Simulation summary

Compound	Symmetry	System	Method	N(E) within ~0.2 eV of EF [states/eV per atom]
trigonal Ge₃S₄Se₂	#156	-	PBEsol+SOC	0.139
hexagonal NiAl₂	#189	-	DFT (r2SCAN)	0.356
rhombohedral Sn₆PbSi₃	#160	fixed Sn₆GeSi₃ cell	DFT (PBEsol)	0.193
hexagonal TiS₂	#186	-	optB88-vdW	0.174